| formula | space group | functional | Fermi-level density of states [per eV per atom] |
|---|---|---|---|
| Ca3Pt4Al7 | C2/m | r²SCAN | 0.36 |